Calculated properties

reaction cyclo[CH₂CH₂CH₂CH₂CH]* → cyclo[CH₂CH₂CH₂CHCH]* + H* on Al-terminated RuAl(100) | r2SCAN+rVV10//rev-vdW-DF2 (remark: the same calculation in rev-vdW-DF2 missed its lab check) | activation energy (E_a) relative to the adsorbed reactant state: 1.14 eV
CHCHO* → HCO* + CH* on Mo(111) | rev-vdW-DF2 (remark: not checked against measurements) | ΔE_r (each adsorbed species calculated separately): 0.36 eV
WC (space group P-6m2), Mn migration by the vacancy mechanism, on W's site, paired with a vacancy of W, rich limits set by the pure elements or spontaneous vacancies, ignoring other compounds | RPBE on r2SCAN geometries (remark: the same calculation in r2SCAN missed its lab check; diffusion in real samples may be far faster) | activation energy of diffusion with equilibrium vacancies, W-rich: 9.62 eV | activation energy of diffusion with equilibrium vacancies, C-rich: 9.21 eV
underdense amorphous InGaZnO₄ of density 5.24 g/cm³, Zn atom (bonded to 4 O; 3.10 Å from the defect) at interstitial H (charge +1; as a hydroxyl; nearest metals Ga at 2.5 Å, Zn at 2.7 Å, In at 2.9 Å, Ga at 3.0 Å and In at 3.0 Å) | r2SCAN meta-GGA (remark: not checked against measurements; a learned potential made the glass; without the cell's charged background, about 0.2 eV higher per unit of positive charge; with the core hole its sign may differ) | initial-state Zn 1s binding energy relative to the average for zinc in the defect-free film: 0.14 eV | initial-state chemical shift of the Zn 1s XPS binding energy from the same atom's defect-free value: 0.05 eV